Calculated properties

formula	symmetry	system	method	remark	result
NH2/H-terminated GaN(10-10) (one NH2 on each surface Ga, one H on each surface N)	-	band of the antisymmetric Si-C stretch of CH3 bonded to Si (mixed with the rock of CH3 bonded to Si; 2 modes per cell) at the reacting site after the step N-H* + SiMe3(NMe2) → N-SiMe3* + HNMe2, supercell cross-section 1.0 nm²	r²SCAN+rVV10	not checked against measurements; the product may have lower forms	infrared intensity (per cell, field normal to the surface) 1.6 km/mol
gaseous NEt2	-	name: diethylaminyl radical	binary-encounter-Bethe (BEB) theory on G0W0 levels//ωB97X-D3(BJ)	not checked against measurements	electron energy at the peak of the ionization cross section 74 eV
the reaction CH3CCHCCH3* → CH3CCHCCH2* + H* on Al-terminated Ni2Al3(10-11)	-	-	harmonic transition-state theory on r²SCAN+rVV10//rev-vdW-DF2	the same calculation in rev-vdW-DF2 missed its lab check on barriers	log10 of the forward rate constant in s⁻¹ (200 °C) 1.2; log10 of the forward rate constant in s⁻¹ (300 °C) 3.2; log10 of the forward rate constant in s⁻¹ (400 °C) 4.6; log10 of the backward rate constant in s⁻¹ (300 °C, per site at unit coverages) 3.2
the reaction AlH(CH3)2* → Al(CH3)2* + H* on Al-terminated θ-CuAl2(001) precovered with 2.2 hfac per nm²	-	1.83 nm² cell, hfac: hexafluoroacetylacetonate	harmonic transition-state theory on r²SCAN+rVV10//rev-vdW-DF2	the same calculation in rev-vdW-DF2 missed its lab check on clean surfaces' barriers; the layer has a lower arrangement that the search missed; counts from the reactant's rearranged layer; the search may have missed a lower arrangement of the layer	log10 of the reaction probability per collision from the gas (300 °C, if the layer doesn't block it) 0.0
free-standing 1H-WS2 monolayer with one top-face S monovacancy and a single N atom on the sheet	-	landing site when arriving from above	r²SCAN+rVV10	-	harmonic wavenumber of the guest with the sheet held still (highest mode) 602 cm-1; harmonic wavenumber of the guest with the sheet held still (2nd highest mode) 575 cm-1; harmonic wavenumber of the guest with the sheet held still (3rd highest mode) 574 cm-1
2H-MoSe2:O (P63/mmc, 6.25% Se-site substitution, [O] = 2.0×10²¹ cm⁻³)	-	periodically doped bulk layered solid, neutral dopants, cell held at the pristine r2SCAN+rVV10 size and shape, no spin-orbit interaction	TASK on r²SCAN+rVV10 geometries	the same calculation in HSE06 missed its lab check; other states lie between the host-like edges	calculated change in the band gap on doping (between the host-like band edges) -0.072 eV
β-Si3N4	P63/m	Ag on Si's site, charge -1, spin 1, about Cs symmetry, nucleus: N with 3 Si at 1.72 to 1.74 Å, 4.62 Å from the atom with the most spin	hybrid DFT (HSE06)	-	net p spin on the atom (in its PAW sphere) 0.034 electrons
bare Si(100), with buckled dimers (p(2×2))	-	one impact of a neutral 50 eV Kr atom, incident along the normal, on a line that passes 1.79 Å from Si at the top and 0.84 Å from Si 1.4 Å below the top, slab at 0 K, at the moment of the greatest force on the projectile	DFT (r2SCAN)	not checked against measurements; one trajectory, not a mean	potential energy (relative to the slab at rest and the projectile far away) 12.73 eV
reaction of Sn(CH3)2(OH)2 with H2O to form Sn(CH3)(OH)3 and CH4 in the gas phase	-	-	PW6B95-D3(BJ)//ωB97X-D3(BJ)	the same calculation in ωB97M-V missed its lab check on activation energies	activation enthalpy at 298 K (from separated reactants, singlet path) 124.3 kJ/mol
reaction of the H2PO4⁻ anion with Zr(OH)3–OZr(OH)3 (model compound for ZrO2) that cleaves the Zr–O linkage in water	-	3 additional explicit water molecules, 1 M etchant, alternative to the lowest pathway found, incoming group binds to the metal first	r²SCAN-D4/SMD//B3LYP-D4	this method missed its lab check; the metal has fewer neighbors than in many solids, so may react far more easily than its film; the metal may hold too few waters; ωB97M-V's barriers on metals are below measured ones; forms with a further bridge, which can be much lower, were left out	Gibbs energy barrier at 25 °C (largest rise from the reactants or any minimum reached first) 41.1 kJ/mol
m-zirconia	-	Tc substitutional on Zr (Tc(Zr)), charge -3, spin 1, about C1 symmetry, nucleus: O with 3 Zr at 2.06 to 2.16 Å, 2.96 Å from the atom with the most spin	PBEsol on HSE06 geometries	this charge is never the stable one; the ground state is unsure	isotropic ¹⁷O hyperfine coupling a -13.1 MHz; axial ¹⁷O hyperfine coupling b (A∥ = a + 2b) -2.26 MHz; quadrupole coupling eQVzz/h of ¹⁷O -0.60 MHz; net spin on the atom (in its Voronoi cell) 0.043 electrons
tetragonal-phase (P4mm) BaTiO3 (001) capacitor with a SrO-ended SrRuO3(001) lower electrode and a SrO-ended SrVO3(001) upper electrode, shorted	-	17 cation planes thick, ending in TiO2, cubic perovskite SrRuO3 and cubic perovskite SrVO3 strained to fit the film, abrupt single-domain model, polarized away from the top interface	HSE06 band edges on the r²SCAN+rVV10 line-up	this method missed its lab check; sensitive to spin; a band edge is near the Fermi level in r2SCAN+rVV10, so carriers may spill into the film	electron barrier (interface that the polarization points away from) 0.94 eV; electron barrier (interface that the polarization points toward) 0.59 eV; hole barrier (interface that the polarization points away from) 2.38 eV; hole barrier (interface that the polarization points toward) 2.73 eV
cubic tungsten	#229	random substitution of tungsten by iridium, defect-to-lattice-site ratio 12.0:100, frozen ions, orientationally averaged	r²SCAN + Kubo-Greenwood on PBEsol geometries	-	residual resistivity 55.7 μΩ cm; residual resistivity per defect concentration 4.6 μΩ cm per % of sites
cubic ordered AlSb0.75As0.25	#215	Nb substitutional on Al (Nb(Al)), ordered phase of the alloy	r²SCAN+rVV10	the spin is unsure	unpaired electrons (charge +1) 1; unpaired electrons (charge 0) 2; local moment on the Nb atom (charge +1, in its PAW sphere) 0.82 μB; local moment on the Nb atom (charge 0, in its PAW sphere) 1.42 μB
α-alumina	#167	O-Hf pair (O(i)–Hf(Al)), charge 0, spin 1/2, about C1 symmetry, nucleus: O with 3 Al at 1.79 to 1.99 Å and 1 Hf at 2.00 Å, 3.77 Å from the atom with the most spin	r²SCAN on HSE06 geometries	this charge is never the stable one	quadrupole coupling eQVzz/h of ¹⁷O 2.49 MHz; net spin on the atom (in its Voronoi cell) 0.038 electrons
first intermediate in the aqueous cleavage of the Ge-O bond of Ge(OH)3-OSiH3 (a cluster model of SiGe's oxide) by H3PO4	-	2 further explicit waters, etchant at 1 mol/L, associative path; at this point: adduct	ωB97M-V/SMD//B3LYP-D4	-	Ge-O Wiberg bond order (bond to the leaving group) 0.62; intrinsic atomic orbital charge on the central Ge 1.74 e; intrinsic atomic orbital charge on the leaving O -1.01 e
Si0.5Ge0.5(100)(2×1) with one F per dimer atom	-	etch step (*Ge)GeF3 + HF(g) → *GeH + GeF4(g) (HF breaking the last Ge-Ge back bond; once the site has reacted with 2 F2), 1.22 nm^2 surface supercell	HSE06-D3(BJ)//r²SCAN+rVV10	r2SCAN+rVV10 missed its lab check on barriers; one random arrangement of the alloy	activation barrier (from the adsorbed state) 2.09 eV; transition-state energy (relative to the separated reactants) 1.73 eV; reverse barrier (from the adsorbed products) 1.76 eV
indium phosphide	-	N-Mg pair (N(P)–Mg(In)), charge -1, C3v symmetry, local vibrational mode: the 4th highest of 4, 2-fold degenerate, in a phonon gap	DFT (r2SCAN)	-	share of the mode's kinetic energy (on the defect's Mg) 0.45; share of the mode's kinetic energy (on a P 2.60 Å from the defect's Mg, the highest in share of 3 such) 0.07; share of the mode's kinetic energy (on a P 2.60 Å from the defect's Mg, the 2nd highest in share of 3 such) 0.06; share of the mode's kinetic energy (on a P 2.60 Å from the defect's Mg, the 3rd highest in share of 3 such) 0.06; share of the mode's kinetic energy (on a nearby In, the higher in share of 2 such) 0.04; share of the mode's kinetic energy (on a nearby In, the lower in share of 2 such) 0.03
first transition state in the aqueous cleavage of the Si-H bond of Si(SiH3)3-H (a cluster model of silicon) by OH⁻	-	2 further explicit waters, etchant at 1 mol/L, associative path; at this point: Si-O forms	B3LYP-D4/C-PCM	-	Si-H distance (bond to the leaving group) 1.548 Å; magnitude of the imaginary frequency 101 cm-1; Si-O distance (forming bond) 2.232 Å; angle between the forming bond and the bond to the leaving group 179 degrees
amorphous TiO2 network	-	reaction Ti-O + H2S → Ti-SH + H-O of one molecule with one Ti-O bond, one typical bond, r = 2.17 Å, θ(Ti–O–Ti) = 102°/112° to it, nearest neighbors of attacked Ti: 6 O, of leaving O: 3 Ti	r²SCAN on r²SCAN+rVV10 geometries	not checked against measurements; a learned potential made the glass; other bonds change too; the search is unsure in glasses with a metal; includes a lasting rearrangement of the glass	energy of the molecule beside the bond before it reacts (relative to the free gas and the empty glass) 4.02 eV
amorphous In-Ga oxide (In:Ga = 1:5)	-	In atom (bonded to 6 O at 2.07 to 2.33 Å), defect-free, quenched sample 4	LAK on r²SCAN geometries	such values missed their lab check, which had only other elements; a learned potential made the glass; the sign means little, as η is near 1	quadrupole coupling C_Q of ¹¹⁵In 189 MHz
second transition state in the aqueous cleavage of the Si-Si bond of SiH-Si at a corner of a ten-atom cage cut from silicon and capped with H, as on a (111) face (a cluster model of silicon) by F⁻ with NH4⁺	-	3 further explicit waters, etchant at 1 mol/L, its parts already together, direct path with no adduct; at this point: Si-O forms and H transfer	ωB97M-V/SMD//B3LYP-D4	-	intrinsic atomic orbital charge on the central Si 0.75 e; intrinsic atomic orbital charge on the leaving Si -0.10 e; Si-O Wiberg bond order (forming bond) 0.34
NH2/OH/NH-terminated a-Si2N2O (1.7, 3.4 and 3.4 groups/nm², respectively)	-	etch step (*O)Si(OH)3 + H2O(g) → *OH + Si(OH)4(g) (H2O breaking the last Si-O back bond, with a neighbouring group of the surface as the proton's relay; once the site has reacted with 2 H2O), reacting Si initially has O nearest neighbors at 1.62, 1.62, 1.63 and 1.63 Å and loses its bond to the one at 1.62 Å, 1.18 nm² cell	RPBE//r²SCAN+rVV10	r2SCAN+rVV10 missed its lab check on barriers; its edge-sharing tetrahedra may be unusually reactive; one patch of a glass that a learned potential made; one site of one small amorphous model; the surface is metastable, as it has a lower form	activation barrier (from the adsorbed state) 1.17 eV; transition-state energy (relative to the separated reactants) 1.16 eV; reverse barrier (from the adsorbed products) 1.02 eV; overall barrier (largest rise from any state to a later one, desorption included) 1.17 eV
monoclinic gallium oxide	-	vacancy-Li pair (V(O)–Li(Ga)), charge -1, spin 1/2, on the O site with 3 Ga at a mean 1.91 Å and the Ga site with 6 O at a mean 2.00 Å, about C1 symmetry, nucleus: Li with 5 O at 1.93 to 2.25 Å, part of the defect, 3.45 Å from the atom with the most spin	PBEsol on HSE06 geometries	this charge is never the stable one	isotropic ⁷Li hyperfine coupling a 0.81 MHz; axial ⁷Li hyperfine coupling b (A∥ = a + 2b) 1.00 MHz; quadrupole coupling eQVzz/h of ⁷Li -0.16 MHz; net spin on the atom (in its Voronoi cell) 0.031 electrons
hafnon (hafnium silicate)	-	Mn(i) diffusion, path: the lowest for long-range travel along one line, charge +3	DFT (PBEsol)	not checked against measurements	migration barrier 0.63 eV; migration volume (positive if pressure raises the barrier) 0.6 Å³
amorphous InZnO_x (In/Zn = 2/1)	-	In atom (with a share of the trapped electrons; neighbours O at 2.12, 2.14, 2.21, 2.21 and 2.38 Å; nearest metal In at 2.81 Å; 4.39 Å from the defect) at interstitial H (charge -1; as a hydroxyl; nearest metals In at 2.4 Å, In at 2.5 Å, In at 2.6 Å, Zn at 2.6 Å and In at 2.9 Å)	LAK ΔSCF on r²SCAN geometries	not checked against measurements; a learned potential made the glass; the structure isn't a minimum in HSE06; it may ionize in a larger cell; metals trap two of the electrons, and in HSE06 such forms are almost never as stable as charge +1; includes a lasting rearrangement of the glass; without the cell's charged background, about 0.2 eV higher per unit of positive charge	core-level In 3d binding-energy shift (relative to its element's mean in the defect-free film) -0.67 eV
Mo_i in amorphous La2O3	-	q = +5, cell-to-cell mean	DFT (r2SCAN)	a learned potential made the glass; a saddle is unconfirmed	Bader charge of Mo (at the transition state of migration) 2.41 e; net spin moment (at the transition state of migration) 1 μB; distance from Mo to its nearest atom (at the transition state of migration) 1.80 Å; strain energy of the glass (at the transition state of migration) 17.57 eV
adsorbed Rh(CO) on Rh(100)	-	-	r²SCAN+rVV10//rev-vdW-DF2	the same calculation in rev-vdW-DF2 missed its lab check	formation energy (against Rh(s), CH4(g), H2O(g) and H2(g)) 1.67 eV
quartz-type germanium dioxide	-	missing Ge atom (V(Ge)), total magnetic moment 1 μB for q = -3 and 0 μB for q = -4	hybrid DFT (HSE06)	one charge is never the lowest (negative U); an unsure charge correction; from an extrapolated curve; such values missed their lab check	relaxation energy (charge -3, from the geometry of charge -4) 2.37 eV
the gas-phase protolysis HfCl4 + (CH3)2NNH2 → Hf(CH3N(CH3)NH)Cl3 + HCl	-	-	r²SCAN-D4//ωB97X-D3(BJ)	the same calculation in ωB97M-V missed its lab check on activation energies; the saddle lies below the separated products	activation enthalpy at 298 K (from separated reactants, singlet path) 9.1 kJ/mol
o-hafnium oxide	#29	In substitutional on Hf (In(Hf)), charge 0, spin 1/2, about C1 symmetry, nucleus: Hf with 7 O at 2.09 to 2.24 Å, 3.54 Å from the atom with the most spin	r²SCAN on HSE06 geometries	a lower, rearranged state exists; the electron may be partly the host's own	net spin on the atom (in its Voronoi cell) -0.005 electrons
Ti diffusion along the Σ9 (221)[1-10] STGB in fcc Al	-	-	RPBE	the same calculation in r2SCAN missed its lab check	energy of the substitutional Ti above the most stable state of Ti there 0.00 eV; energy of the pair of substitutional Ti and a vacancy on Al sites above the most stable state of Ti there 0.24 eV; energy of the Ti interstitial or interstitialcy above the most stable state of Ti there 0.54 eV